{"formula": "orthorhombic Bi2W2O9 (bismuth tungsten oxide)", "sg": "Cmc21", "xc": "r2SCAN", "ρ [g cm⁻³]": 8.72, "E_coh [eV per atom]": 5.53}
{"formula": "tetragonal Ba3ScHfZrO8F", "sg": "P4mm", "xc": "HSE06", "calculated smallest valence-to-conduction band separation at the same k-point [eV]": 4.66, "ρ [g cm⁻³]": 6.61, "energy relative to the most stable decomposition products [meV per atom]": 31}
{"formula": "hexagonal Ta5B2C4", "sg": "P63/mmc", "xc": "r2SCAN", "total magnetic moment per atom [μ_B/atom]": 0.0}
{"formula": "Ca3BeCdAs2S2", "sg": "R-3m", "xc": "r²SCAN+rVV10", "shear elastic modulus [GPa]": 42, "Young's modulus (Y) [GPa]": 102}
{"formula": "trigonal Y3NiSb3 (yttrium nickel antimonide)", "sg": "P-3m1", "xc": "r2SCAN", "total magnetic moment per atom [μ_B/atom]": 0.0}
{"formula": "triclinic YBi3O6 (yttrium bismuth oxide)", "sg": "P-1", "xc": "r²SCAN+U", "shear elastic modulus [GPa]": 16, "Young's modulus (Y) [GPa]": 42}
{"formula": "orthorhombic TiS2 (titanium sulfide)", "sg": "Pnma", "xc": "r²SCAN+rVV10", "shear elastic modulus [GPa]": 42, "Young's modulus (Y) [GPa]": 101}
{"formula": "NaLiSbAsO6", "sg": "R3", "xc": "r²SCAN+rVV10", "E_form [eV per atom]": -1.8}
{"formula": "trigonal intermetallic Ni8Cu6Zn", "sg": "P-3m1", "xc": "r2SCAN", "ρ [g cm⁻³]": 9.20, "energy relative to the most stable decomposition products [meV per atom]": 34, "E_coh [eV per atom]": 4.14, "electronic DOS g(EF) [per eV per atom]": 0.70}
{"formula": "Y2ZrRu2Ag2", "sg": "I4/mmm", "xc": "r2SCAN", "compression modulus [GPa]": 116}
{"formula": "rhombohedral ZnPdO3 (zinc palladium oxide)", "sg": "R-3", "xc": "NEVPT2", "d–d excitation energy to the ³T_2(F) state of nickel(II) [eV]": 0.99, "³T1(F) crystal-field transition energy of divalent nickel [eV]": 1.68, "Ni²⁺ ³A_2 → ³T_1(P) transition energy [eV]": 3.28}
{"formula": "LaRh2P2", "sg": "I4/mmm", "xc": "r2SCAN", "V/N [Å^3/atom]": 17}
{"formula": "Y2PtGe6", "sg": "Cmce", "xc": "r2SCAN", "V/N [Å^3/atom]": 20}
{"formula": "monoclinic BaBiTe2F", "sg": "P21/m", "xc": "vdW-DF3-opt2", "calculated smallest valence-to-conduction band separation at the same k-point [eV]": 0.68}
{"formula": "monoclinic RbYP4O12", "sg": "P21/c", "xc": "r2SCAN", "E_form [eV per atom]": -2.7}
{"formula": "monoclinic Ra2Ba2O(O2)3", "sg": "P2/m", "xc": "HSE06", "calculated smallest valence-to-conduction band separation at the same k-point [eV]": 3.72}